Within r²SCAN+rVV10, the β-PbF₂(111)/rhombohedral SbI₃(0001) interface is found to have a work of separation of 0.305 J/m², a shortest distance across of 3.58 Å and an interface dipole of 0.160 eV.
Within HSE06 + spin-orbit coupling, the junction between Ge₀.₈₇₅Sn₀.₁₂₅ and Si₀.₃₇₅Ge₀.₆₂₅, strained to Si₀.₅Ge₀.₅ (001) is found to have a hole barrier from the first layer into the second of 0.647 eV and a calculated second layer's gap of 0.936 eV.
Fm-3m KBr(100) on Pn-3m SiC2N4(100) was studied in r²SCAN+rVV10 with HSE06 band edges, where its valence offset (film less substrate) equals -0.231 eV and its conduction offset (film less substrate) equals -0.278 eV.
Within r²SCAN+rVV10 with HSE06 band edges, an orthorhombic SrSnO₃(101)/cubic Ge(100) heterostructure, fit 3 is found to have a valence offset (film less substrate) of -3.00 eV and a conduction offset (film less substrate) of -0.101 eV.
Within DFT-r2SCAN, the titanium zinc gallium carbide Ti₉Zn₃Ga₂C₄ in P6̄m2 is found to have a calculated band gap of 0.00 eV.
Within r²SCAN+rVV10 with HSE06 band edges, P-3m1 SnSe2(0001) on Pnma BaI2(001) is found to have a valence offset (film less substrate) of -0.639 eV and a conduction offset (film less substrate) of -3.27 eV.
the hexagonal Cr₂AlC(0001)/cubic ZnS(111)A interface was studied in r²SCAN+rVV10, where its shortest distance across equals 2.35 Å and its interface dipole equals 1.35 eV.
a PtSi/InP(110) stack was studied in DFT-r2SCAN, where its interface energy equals 0.792 J/m².
the ε-GaSe(0001)/cubic MgSe₂(100) interface was studied in r²SCAN+rVV10, where its work of separation equals 0.222 J/m², its shortest distance across equals 3.34 Å and its interface dipole equals -0.117 eV.
Within r²SCAN+rVV10, the L12 NbIr₃(100)/cubic CuI(100) interface (remark: this method failed a lab check: work of separation) is found to have a work of separation of 1.99 J/m².
the tetragonal GeO₂(110)/β-SiB₃(010) interface was studied in r²SCAN+rVV10, where its work of separation equals 1.67 J/m², its shortest distance across equals 1.70 Å and its interface dipole equals 0.209 eV.
the rock-salt LiF(100)/tetragonal GeO₂(100) interface, fit 2 was studied in r²SCAN+rVV10, where its work of separation equals 0.577 J/m², its shortest distance across equals 1.88 Å and its interface dipole equals -1.10 eV.
the fcc Au(111)/rhombohedral B₆P(0001) interface was studied in r²SCAN+rVV10 (remark: this method failed a lab check: work of separation), where its work of separation equals 3.23 J/m².
the yttrium cobalt boride YCo₂B₂ in I4/mmm was studied in DFT-r2SCAN, where its bulk modulus equals 155 GPa.
Within DFT-r2SCAN, TaSi2 on ZnS(001) is found to have an interface energy of 1.41 J/m².
a hexagonal BN(0001)/cubic Li₂AgSb(110) heterostructure was studied in r²SCAN+rVV10 with HSE06 band edges, where its valence offset (film less substrate) equals -4.26 eV and its conduction offset (film less substrate) equals 0.596 eV.